Calculations on the (010) facet of Ti3Ru in Cmcm, #63 (17.7 Å thick) with r2SCAN yield a WF of 4.14 eV. Calculations on the (010) facet of NiCu4Al2 in Cm, #8 (3.6 Å thick) with HSEsol yield a WF of 4.44 eV. Calculations on the (11-20) facet of Ti2PtNiAl2 in P-6m2, #187 (8.7 Å thick) with SOGGA yield a WF of 4.74 eV. With HSE06, we obtain for the (100) facet of Ca5LaN4 in C2/m, #12 (15.2 Å thick) a WF of 3.09 eV.